Calculated properties

Compound  Space group  Method  Enthalpy of formation [eV/atom]  expt.
BaRuIrSi2  I-4m2  DFT (r2SCAN)  -0.82  -
monoclinic Na2PaNpO6  P21/c, monoclinic  DFT (r2SCAN)  -3.11  -
RbLiCrCl6  C2  r2SCAN+U+rVV10  -1.51  -
cubic Ti4Ni2N  Fd-3m, cubic  DFT (r2SCAN)  -0.89  -
monoclinic Sr2CuAu  P21/m, monoclinic  DFT (r2SCAN)  -0.44  -
La3AgGa3  C2/m  DFT (r2SCAN)  -0.61  -
triclinic C12H16ClN5O2S  P-1, triclinic  r2SCAN+rVV10  -0.17  -
Fr3MoF6  Fm-3m  r2SCAN+U  -2.92  -
rhombohedral Ba6P3N  R-3, rhombohedral  r2SCAN+rVV10  -1.06  -
PbSe  Cmcm  r2SCAN+rVV10  -0.63  PbSe (clausthalite, Fm-3m): formation enthalpy = -24.6 kcal/mol
C6H12ClCuNO5  Cc  r2SCAN+rVV10  -0.54  -
YPdGa3  I-4m2  DFT (r2SCAN)  -0.72  -